PtAu7 [Fm-3m, cubic] | Meep, on r2SCAN | dense-line contrast of the mask 99.0 % | two-pitch best-focus delta of the mask 6.0 nm
C6H5ON2Cl [P2_1/c, monoclinic] | HSE06+D3 | magnetic moment 0.0 Bohr magnetons per atom
DyHg6 (001) [P4/mmm, tetragonal] | r2SCAN | vacuum work function 3.8 eV
LiMg6Ga [Amm2, orthorhombic] | r2SCAN | volume per atom 21 Å³/atom